* disodium cyanamide (010) (#12), 9.9 Å thick: N12 valence band maximum below the vacuum level 4.08 eV
* SrCa4S5 (110) (#12), 11.4 Å thick: r²SCAN+D3(BJ) valence band maximum below the vacuum level 4.73 eV
* Mg2MnSe3 (100) (#44), 4.2 Å thick: PBEsol (remark: not the ground state) valence band maximum below the vacuum level 5.39 eV
* Ga4AlP4As (100) (#119), 5.8 Å thick: PBEsol valence band maximum below the vacuum level 5.28 eV
* UPb2TeO8 (001) (#14), 11.9 Å thick: LDA+U valence band maximum below the vacuum level 6.14 eV
* MgCd2SSe2 (010) (#36), 7.3 Å thick: HSE06 valence band maximum below the vacuum level 6.54 eV
* HgZnS2 (110) (#31), 10.6 Å thick: HSE06 valence band maximum below the vacuum level 6.47 eV
* Cu2HgGeS3Te (010) (#8), 11.9 Å thick: r2SCAN valence band maximum below the vacuum level 5.58 eV
* Cd4HgS3Se2 (Imm2), (010) surface, 10.5 Å film: HSEsol valence band maximum below the vacuum level 6.38 eV
* half-Heusler NaCdAs (110), 9.2 Å thick: r²SCAN+rVV10 valence band maximum below the vacuum level 3.73 eV
* Hf2TiSnS8 (#12), 2D slab, 1L: r²SCAN+D3(BJ) valence band maximum below the vacuum level 6.69 eV
* Ga2SiS (110) (#122), 11.7 Å thick: PBEsol+D3(BJ) valence band maximum below the vacuum level 5.14 eV